Simulation summary

Formula  Symmetry  System  Functional  Defect bond length d_H-C from a single-k-point calculation in the 64-site supercell [Å]
diamond-cubic Ge  Fd-3m  C on Ge's site next to interstitial H, at the measured lattice, charge 0, C3v symmetry  DFT-HSE06  1.107